First-principles data

Compound  Space group  Case  Method  Remark  Result
the gas-phase dissociation MoH2Cl4 → MoHCl4 + H  -  -  PBE0-D3(BJ)//ωB97X-D3(BJ)  not checked against measurements; the neutral has a lower form  bond dissociation energy D_0 1.41 eV
GaN, layered hexagonal, buckling suppressed by constraint, cation-site dopants Zn (12.5%) and Si (12.5%)  -  fully relaxed, single Ga36Zn6Si6N48 SQS  LDA  not checked against measurements  energy relative to the wurtzite-type (B4) structure 449.4 meV per formula unit
initially unpassivated TiN(100) with bromine adsorbed to an areal density of 16.8 atoms/nm²  -  reaction Br(g) → Br(surface), surface unit cell of 0.71 nm²  rev-vdW-DF2//r²SCAN+rVV10  not checked against measurements; a rebuilt layer, which a real surface needn't reach; the slab may be too thin  average reaction energy from zero to this coverage -2.19 eV
Si3N4 (amorphous, surface NH2: 4.3 nm⁻², surface NH: 4.3 nm⁻²)  -  etch step (*N)2(*NH)Si(NH2) + HF(g) → (*N)2SiF(NH2)···*NH2 (HF adding across the Si-N back bond (to *NH)), at the Si that starts bonded to N at 1.71, N at 1.71, N at 1.81 and N at 1.85 Å, 1.16 nm² cell  rev-vdW-DF2//r²SCAN+rVV10  not checked against measurements; one patch of a glass that a learned potential made; one site of one small amorphous model; the surface is metastable, as it has a lower form  binding energy of the reactant to the surface (negative if bound) -0.90 eV
orthorhombic Cs5Cd2Tl11  Amm2  r2SCAN-relaxed structure, a < c < b  HSE06  -  ρ₀λ product along a (constant mean free path approximation) 23.6 ×10⁻¹⁶ Ω m²; product of bulk resistivity and electron mean free path for current along b, with constant mean free path 292 ×10⁻¹⁶ Ω m²; c-axis ρ₀λ figure of merit in the constant-mean-free-path approximation 464 ×10⁻¹⁶ Ω m²; ρλ (constant λ, from direction-averaged σ) 62.7 ×10⁻¹⁶ Ω m²
pseudomorphic Au on Os(0001)  -  -  r²SCAN+rVV10  -  biaxial misfit strain relative to the film's own fcc (111) plane (tensile positive) -5.8 %
Si(100)-(2×1):H with one H per dimer atom  -  reaction Si-H* + Hf(NEtMe)4 → Si-NEtMe* + HfH(NEtMe)3 (Hf(NEtMe)4 = tetrakis(ethylmethylamido)hafnium), 10 Pa gas pressure, 1.18 nm² cell  transition-state theory on r²SCAN+rVV10  this method missed its lab check on sticking probabilities; a higher saddle may lie on the way; an unconfirmed saddle; crowded by its periodic images; from a constrained structure, not a true saddle; with estimated vibrations  log10 of net reaction events per site per second at 150 °C, disregarding competing reactions -8.4; log10 of net reaction events per site per second at 250 °C, disregarding competing reactions -7.7; log10 of net reaction events per site per second at 350 °C, disregarding competing reactions -7.2; log10 of net reaction events per site per second at 450 °C, disregarding competing reactions -6.9
cyclo[C(CH2)CHCHCHCHCH] adsorbed on Mo(110) precovered with 9.1 O per nm²  -  1.75 nm² surface supercell  r²SCAN+rVV10//rev-vdW-DF2  the same calculation in rev-vdW-DF2 missed its lab check on clean surfaces  formation energy w.r.t. CH4(g) + H2(g) 6.42 eV
low-density amorphous InGaZnO4 (4.75 g/cm³)  -  O atom (neighbours Zn at 1.85 Å (which has 3 O), Ga at 1.90 Å (4 O), In at 2.12 Å (3 O); 2.68 Å from the defect) at an O vacancy (charge 0; the missing O was bonded to 2 In and 1 Zn; nearest metals In at 2.1 Å, In at 2.2 Å, Zn at 2.5 Å, Zn at 2.8 Å and Zn at 3.6 Å), broadened by 1 eV, energy scale aligned to the experimental peak of ZnO  LAK with a full core hole on r²SCAN geometries  not checked against measurements; a learned potential made the glass  peak absorption cross section at the oxygen K edge (1st peak out of 3) 1.07 Mb; oxygen K-edge photoabsorption cross section at peak 2 of 3 0.61 Mb; O K-edge XAS peak height (absolute cross section, 3rd of 3 peaks) 0.45 Mb
GaN (wurtzite), Zn content 8.33% and Zr content 8.33% of cation sites  -  0 GPa, Ga40Zn4Zr4N48 quasirandom supercell, single configuration, one polar domain  r²SCAN+rVV10  this method missed its lab check  d33 5.1 pm/V; d31 -2.3 pm/V; d15 -3.6 pm/V; effective piezoelectric coefficient d33,f of a clamped film along c 3.59 pm/V
Si2H6 on clean W(110)  -  coverage 0.88 × 10¹⁴ cm⁻², molecular state  RPBE  partly dissociated, with a bond stretched by over 18%; at best metastable, as a reacted form is lower in r2SCAN+rVV10  min. d(Si–W), adsorbate Si to surface W 2.50 Å
NH2NH* → NHNH* + H* on Ru(0001)  -  -  harmonic transition-state theory on rev-vdW-DF2  this method missed its lab check on barriers  log10(k1/s⁻¹), forward step, T = 200 °C 3.0; log10(k1/s⁻¹), forward step, T = 300 °C 4.9; log10(k1/s⁻¹), forward step, T = 400 °C 6.2; log10 of the reverse reaction rate per site in s⁻¹ at unit coverages and 300 °C 3.0